HSE06 hybrid DFT predicts that a C dopant on an As site in rhombohedral CdAlAsSe in R3m has a transition level ε(0/-) measured from the VBM of 0.07 eV and a transition level ε(0/-) measured down from the CBM of 1.93 eV.
r²SCAN with HSE06 band edges gives a Si dopant on an As site in orthorhombic SrAgAsO<sub>4</sub> in Cmcm (remark: further charges may be stable) a transition level ε(0/-) measured from the VBM of 1.17 eV and a transition level ε(0/-) measured down from the CBM of 1.95 eV.